r2SCAN+rVV10 gives a hexagonal PtSb(10-10)/cubic Na(100) junction a work of separation per unit area of 1.29 J/m², a shortest interfacial contact distance of 2.97 Å and a work function difference (PtSb minus Na) of 1.98 eV. r2SCAN+rVV10 gives the Cu(111)/Ta-terminated Ta2B(001) (CuAl2 type) interface an interface separation energy of 4.16 J/m², a work of adhesion (limited to the metal's work of cohesion) of 3.71 J/m², a contact angle of 0 degrees and a vertical distance across the interface of 2.25 Å. r2SCAN+rVV10 gives a rhombohedral PtCoO2(0001)/orthorhombic Cu2HgSiS4(010) junction (remark: this method failed a lab check: work of separation) a work of separation per unit area of 2.57 J/m². r2SCAN+rVV10 predicts that a cubic CdS(110)/cubic PbSe(100) junction has a work of separation per unit area of 0.39 J/m², a shortest interfacial contact distance of 2.86 Å and an interfacial dipole of 0.75 eV. r2SCAN+rVV10 predicts that the Hf(0001)/Sb2O3(100) (valentinite type) interface (remark: this method failed its lab check) has an interface separation energy of 1.84 J/m², a work of adhesion (limited to the metal's work of cohesion) of 1.84 J/m² and a contact angle of 99 degrees. r2SCAN+rVV10 gives an orthorhombic YF3(010)/tetragonal CuInTe2(110) junction a work of separation per unit area of 0.30 J/m², a shortest interfacial contact distance of 2.49 Å and an interfacial dipole of -0.11 eV. r2SCAN+rVV10 gives a trigonal SrZn2P2(0001)/rhombohedral RbTbS2(0001) junction a work of separation per unit area of 0.26 J/m², a shortest interfacial contact distance of 3.60 Å and an interfacial dipole of 1.75 eV. r2SCAN+rVV10 predicts that a cubic ZrN(100)/rhombohedral BaGeF6(10-10) junction (remark: this method failed a lab check: work of separation) has a work of separation per unit area of 1.70 J/m². r2SCAN+rVV10 gives a hexagonal MoP(0001)/tetragonal CuInS2(101) junction (remark: this method failed a lab check: work of separation) a work of separation per unit area of 3.01 J/m². r2SCAN+rVV10 gives the Cu(001)/MgSiN2(010) (β-NaFeO2 type) interface (remark: this method failed its lab check) an interface separation energy of 1.67 J/m², a work of adhesion (limited to the metal's work of cohesion) of 1.67 J/m² and a contact angle of 100 degrees. r2SCAN+rVV10 predicts that the Bi(0001)/Ta-terminated TaN(0001) (tungsten carbide structure) interface has an interface separation energy of 1.71 J/m², a work of adhesion (limited to the metal's work of cohesion) of 0.62 J/m², a contact angle of 0 degrees and a vertical distance across the interface of 2.59 Å. r2SCAN+rVV10 predicts that the W(110)/ZnAl2O4(001) (spinel type) interface (remark: this method failed a lab check: a work of adhesion's change between two substrates) has an interface separation energy of 1.22 J/m², a work of adhesion (limited to the metal's work of cohesion) of 1.22 J/m² and a contact angle of 134 degrees.